Within DFT-HSE06, neutral Y on the Ga site in YGa₂AlN₄ (No. 25) (relative to the pure elements, supercell of 32 atoms) is found to have a defect formation enthalpy ΔH_f of -1.55 eV.

Neutral Si on the C site in Sc₃SiC (No. 221) (relative to the pure elements, supercell of 35 atoms) was studied in DFT-HSE06 (remark: doubtful: it includes the strain energy of another functional's geometry), where its defect formation enthalpy ΔH_f equals 4.09 eV.

Within DFT-PBEsol, a neutral As vacancy (site 7 of 8) in InGa3Al4As8 (Pm) (64-atom cell, from the pure elements) is found to have a defect formation enthalpy ΔH_f of 2.91 eV.

Neutral Ga on the P site (site 2 of 2) in Ga₂NP (No. 8) (relative to the pure elements, supercell of 32 atoms) was studied in DFT-r2SCAN (remark: doubtful), where its defect formation enthalpy ΔH_f equals 2.46 eV.

Within optB88-vdW, a neutral Ag vacancy in NbAu₄Ag (No. 123) (relative to the pure elements, supercell of 24 atoms) (remark: doubtful: it includes the strain energy of another functional's geometry) is found to have a defect formation enthalpy ΔH_f of 0.78 eV.

A neutral In vacancy (10-fold site) in Zr₂In₉ (No. 147) (in the indium-rich limit, using a cell of 33 atoms) was studied in mBEEF (remark: doubtful: it includes the strain energy of another functional's geometry), where its defect formation enthalpy ΔH_f equals 0.37 eV.

Within r2SCAN+SOC, neutral Nb on the Ti site in Ti₂NbAl₉ (No. 139) (relative to the pure elements, supercell of 48 atoms) (remark: doubtful: it includes the strain energy of another functional's geometry) is found to have a defect formation enthalpy ΔH_f of -0.17 eV.

Within DFT-PBEsol, a neutral Sn vacancy (next to 3 Cu) in Sr₃CuSn₃ (No. 2) (relative to the pure elements, supercell of 28 atoms) is found to have a defect formation enthalpy ΔH_f of 1.75 eV.

Within optB86b-vdW, a neutral Au vacancy (next to 1 In and 8 Mg) in Mg₃Au₂In (No. 26) (relative to the pure elements, supercell of 24 atoms) (remark: doubtful: it includes the strain energy of another functional's geometry) is found to have a defect formation enthalpy ΔH_f of 1.76 eV.

Within DFT-PBEsol, a neutral Ge vacancy in La₆SiGe₂Se₃ (No. 12) (relative to the pure elements, supercell of 36 atoms) is found to have a defect formation enthalpy ΔH_f of 1.80 eV.

A neutral Ti vacancy in Ti2Cl3Br3 (P-62m) (24-atom cell, from the pure elements) was studied in r2SCAN+D3(BJ), where its defect formation enthalpy ΔH_f equals 3.00 eV.

A neutral Y interstitial in Y4AuAg3 (P4/mmm) (32-atom cell, from the pure elements) was studied in DFT-r2SCAN, where its defect formation enthalpy ΔH_f equals 3.50 eV.